Simulation summary

1. intermediate in the aqueous cleavage of the B-O bond of B(OH)2-OB(OH)2 (a cluster model of B2O3) by water (helped by H3PO4), 3 further explicit waters, etchant at 1 mol/L, associative path; at this point: adduct: B3LYP-D4/C-PCM d(B–O) for the bond to the leaving group 1.478 angstrom
2. gaseous B(OEt)2⁻, singlet, anion of: diethoxoboron: ωB97X-D3(BJ) distance from central B to ligand O 1.416 angstrom, O–B–O interatomic angle 105 °
3. aqueous [B(OH)2(OOH)-OH]⁻, dash indicates the target bond, before onset of attack: B3LYP-D4/C-PCM d(B–O) for the bond to the leaving group 1.461 angstrom
4. second intermediate in the aqueous cleavage of the B-O bond of B(OH)F-OSi(OH)3 (a cluster model of borosilicate glass) by HF with H3O⁺, 3 further explicit waters, etchant at 1 mol/L, its parts already together, associative path; at this point: adduct: B3LYP-D4/C-PCM d(B–O) for the bond to the leaving group 1.543 angstrom
5. intermediate in the aqueous cleavage of the B-O bond of [B(OH)3-OSiH3]⁻ (a cluster model of borosilicate glass) by HF2⁻, 3 further explicit waters, etchant at 1 mol/L, dissociative path; at this point: with the bond broken and nothing in its place: B3LYP-D4/C-PCM (remark: continuum solvation is poor at so high a charge) d(B–O) for the bond to the leaving group 4.471 angstrom
6. first intermediate in the aqueous cleavage of the B-O bond of B(OH)2-OSi(OH)3 (a cluster model of borosilicate glass) by acid hydrolysis with H3O⁺, 3 further explicit waters, etchant at 1 mol/L, associative path; at this point: adduct: B3LYP-D4/C-PCM d(B–O) for the bond to the leaving group 1.428 angstrom
7. first intermediate in the aqueous cleavage of the B-O bond of B(OH)F-OSi(OH)3 (a cluster model of borosilicate glass) by HF with H3O⁺, 3 further explicit waters, etchant at 1 mol/L, its parts already together, associative path; at this point: adduct: B3LYP-D4/C-PCM d(B–O) for the bond to the leaving group 1.435 angstrom
8. gaseous B(OSiMe3)3: PBE0-D3(BJ) coordination bond length B-O, central atom to ligand 1.364 angstrom, IAO charge on the central B 0.67 e, QTAIM atomic charge q(B) at the central atom 2.40 e
9. TS2 structure for aqueous-phase B–O scission of B(OH)2-OB(OH)2 (a molecular model of B2O3) by the HF2⁻ anion, 3 further explicit waters, etchant at 1 mol/L, associative path; at this point: B-O breaks and H transfer: B3LYP-D4/C-PCM d(B–O) for the bond to the leaving group 1.987 angstrom, imaginary-mode frequency ν_i (magnitude) 200 cm^-1
10. first transition state in the aqueous cleavage of the B-O bond of B(OH)2-OPO(OH)2 (a cluster model of borophosphosilicate glass) by HF, 3 further explicit waters, etchant at 1 mol/L, associative path; at this point: B-F forms and H transfer: B3LYP-D4/C-PCM d(B–O) for the bond to the leaving group 1.424 angstrom, imaginary-mode frequency ν_i (magnitude) 244 cm^-1, interatomic distance r(B-F) for the developing bond 2.034 angstrom, entering group–reaction centre–leaving group angle 95 °
11. first intermediate in the aqueous cleavage of the B-O bond of B(OH)2-OSi(OH)3 (a cluster model of borosilicate glass) by water (helped by H2PO4⁻), 3 further explicit waters, etchant at 1 mol/L, associative path; at this point: adduct: B3LYP-D4/C-PCM d(B–O) for the bond to the leaving group 1.447 angstrom
12. the first transition state in the aqueous cleavage of the B-O bond of BF2-OSi(OH)3 (a cluster model of borosilicate glass) by HF, 3 further explicit waters, etchant at 1 mol/L, associative path; at this point: B-F forms and H transfer: B3LYP-D4/C-PCM d(B–O) for the bond to the leaving group 1.344 angstrom, imaginary-mode frequency ν_i (magnitude) 95 cm^-1, interatomic distance r(B-F) for the developing bond 2.216 angstrom, entering group–reaction centre–leaving group angle 98 °
13. the second transition state in the aqueous cleavage of the B-O bond of B(OH)2-OH by H2O2 (keeping its O-O bond), 3 further explicit waters, etchant at 1 mol/L, associative path; at this point: H transfer: B3LYP-D4/C-PCM d(B–O) for the bond to the leaving group 1.516 angstrom, imaginary-mode frequency ν_i (magnitude) 564 cm^-1
14. gaseous BOBr, name: bromooxoboron: ωB97X-D3(BJ) d(B–O) 1.204 angstrom, d(B–Br) 1.840 angstrom, Br–B–O valence angle 180 °
15. gaseous B(OMe)3: PBE0-D3(BJ) coordination bond length B-O, central atom to ligand 1.363 angstrom, IAO charge on the central B 0.69 e, QTAIM atomic charge q(B) at the central atom 2.38 e
16. the second intermediate in the aqueous cleavage of the B-O bond of B(OH)2-OB(OH)2 (a cluster model of B2O3) by water, 3 further explicit waters, in pure water, associative path; at this point: adduct: B3LYP-D4/C-PCM d(B–O) for the bond to the leaving group 1.492 angstrom
17. first intermediate species in the splitting of the B–O linkage of B(OH)2–OB(OH)2 (a molecular cluster model of B2O3) by H3PO4 attack in water, 3 further explicit waters, etchant at 1 mol/L, associative path; at this point: adduct: B3LYP-D4/C-PCM d(B–O) for the bond to the leaving group 1.459 angstrom